Calculated properties

| Compound | Space group | Case | Functional | Remark | Result |
|---|---|---|---|---|---|
| amorphous multicomponent oxide with In, Ga and Zn cations in a mole ratio of 1:2:1 | - | O atom (bonded to 1 In, 1 Ga and 2 Zn; to 1 In, 1 Ga and 1 Zn without the defect; 3.91 Å from the defect) at an O vacancy holding two H (charge 0; as two H on metals; the missing O was bonded to 2 Ga and 1 Zn; nearest metals Ga at 1.7 Å, Zn at 2.6 Å, Ga at 2.6 Å, Ga at 3.1 Å and Ga at 3.1 Å) | DFT (r2SCAN) | not checked against measurements; a learned potential made the glass; includes a lasting rearrangement of the glass; with the core hole its sign may differ | O 1s XPS binding energy shift (initial-state approximation) referenced to the mean of all O sites in the defect-free film -0.51 eV; ΔEB(O 1s, initial state) with respect to the same site in the defect-free cell 0.11 eV |
| monoclinic zirconium(IV) oxide | - | Nb_Zr-Si_Zr associate, defect charge 0, electron spin 1/2, point symmetry ~C1 | DD-PBE0 on HSE06 geometries | - | total spin-up minus spin-down population of the Nb atoms 0.74 electrons; total spin-up minus spin-down population of the O atoms 0.20 electrons; total spin-up minus spin-down population of the Si atoms 0.00 electrons; total spin-up minus spin-down population of the Zr atoms 0.07 electrons |
| periodic bulk crystal of MgF2 | P42/mnm | etch reaction MgF2(s) + CH3CN(g) → MgF2(CH3CN)(g) | RPBE//r2SCAN+rVV10 | only r2SCAN+rVV10 has a lab check's verdict | ΔE_rxn per atom removed (overall reaction) 2.17 eV |
| Sb2Te3 (diantimony tritelluride) | R-3m | tetradymite structure, shear on the (0001) plane in the [2-1-10] direction, all other stress components relaxed | r2SCAN+rVV10 | - | effective elastic constant of the slowest sound wave at shear strain γ = 4.4% 2.8 GPa |
| the product complex of the gas-phase ligand exchange Cu(dmap)2 + Al(CH3)3 → Cu(dmap)(CH3) + Al(dmap)(CH3)2 | - | doublet; dmap: 1-dimethylamino-2-propoxide | ωB97M-V//ωB97X-D3(BJ) | not checked against measurements | H − H(separated reactants) at 298 K -236.3 kJ mol⁻¹ |
| MoO2F2(g) + (CH3)3CNH2(g) → MoO2((CH3)3CNH)F(g) + HF(g) | - | - | r2SCAN-D4//ωB97X-D3(BJ) | the same calculation in ωB97M-V missed its lab check on activation energies; the saddle lies below the separated products | enthalpic barrier at 298 K from infinitely separated reactants along the singlet reaction path 12.7 kJ mol⁻¹ |
| interstitial O near the interface of amorphous HfO2 on amorphous Al2O3 | - | 1.7 Å into the amorphous Al2O3 from interface 1, bonded to 2 Al + 1 Hf at charge +2, bonded to 3 Al at charge -2 | hybrid DFT (HSE06) | one site in one model; the defect moves or rebonds away from this site; its depth differs with its charge; this method missed its lab check | Fermi level above the amorphous HfO2 VBM at which charge states +1 and 0 have equal formation energy 1.12 eV; E_CBM(a-HfO2) − ε(+1/0) 4.44 eV; Fermi level above the amorphous Al2O3 VBM at which charge states +1 and 0 have equal formation energy 1.20 eV; E_CBM(a-Al2O3) − ε(+1/0) 4.23 eV |
| the reaction CHCHCCHC* → CHCHCCH* + C* on Al-terminated NiAl(100) | - | - | rev-vdW-DF2 | not checked against measurements | energy of reaction with all species adsorbed separately -0.45 eV |